We ran transition-state theory on ωB97M-V//r2SCAN+rVV10 on the reaction Cl* + Hf(MeCp)2Me(OMe) → Me* + Hf(MeCp)2Cl(OMe) (Hf(MeCp)2Me(OMe) = methoxo(methyl)bis(methylcyclopentadienyl)hafnium) on m-HfO2(-111) with surface chlorine in both bridging (6.9 nm⁻²) and terminal (2.3 nm⁻²) positions (1.31 nm² cell, gas at 10 Pa) (remark: r2SCAN+rVV10 missed its lab check on sticking probabilities; includes the strain of a crowded layer) and found that its base-10 logarithm of the per-site net rate in s⁻¹ at 150 °C, assuming no competing reactions is -14.5, its base-10 logarithm of the per-site net rate in s⁻¹ at 250 °C, assuming no competing reactions is -12.5, its base-10 logarithm of the per-site net rate in s⁻¹ at 350 °C, assuming no competing reactions is -11.1 and its base-10 logarithm of the per-site net rate in s⁻¹ at 450 °C, assuming no competing reactions is -10.2.